Calculated properties

## Sr₃Ag₃Au₈ (Immm, No. 71)
r2SCAN results
average atomic basin volume of strontium from Bader analysis: 18.5 Å3
average atomic basin volume of silver from Bader analysis: 19.4 Å3
average atomic basin volume of gold from Bader analysis: 25.0 Å3

## Ca₄Rh₇As₆ (Im3̄m, No. 229)
r2SCAN results
remark: metallic, and in good metals electrons carry most of the heat
Pugh's ratio B/G: 1.77
longitudinal acoustic velocity: 5.31 km s⁻¹
shear wave velocity: 3.01 km s⁻¹
average sound velocity: 3.35 km s⁻¹
Debye characteristic temperature: 387 K
minimum lattice thermal conductivity: 0.95 W/mK

## PbCuF₆ (P1̄, No. 2)
r2SCAN+U results
ΔE_hull: 0.0 meV per atom
density ρ: 5.84 g/cm^3
energy of formation including the spin-orbit interaction: -1.980 eV per atom

## K₂MnU₃O₁₂ (R3̄m, No. 166)
r2SCAN+U results
ΔE to next VB (same spin): 0.00 eV